First-principles data

AlZnZr₃ (Cmcm, orthorhombic); DFT-r2SCAN; unscreened free-carrier plasma energy ħω_p 2.63 eV; smallest principal Drude plasma energy ħω_p 1.55 eV; lowest plasmon excitation energy 15.67 eV; percentage of solar radiation absorbed by an opaque slab 42 %; T_vis of a 10 nm film 15 %; hyperbolic spectral bandwidth Δ(ħω) 0.00 eV
Ru₂NdP₂ (I4/mmm, tetragonal); DFT-r2SCAN; colour parameter L* 71; color coordinate a* 0.00; CIELAB b* (+ yellow, − blue) 0.00; CIELAB chroma 0.00
WLa₂O₆ (C2/c, monoclinic); DFT-r2SCAN; electric field gradient (EFG) V_zz at tungsten nuclei 26.3 ×10²¹ V/m²; electric field gradient asymmetry η at the tungsten nucleus 0.52
Sc₃Ni₂B₂N₃ (I4/mmm, tetragonal); DFT-r2SCAN; N(E_F) 0.31 per eV per atom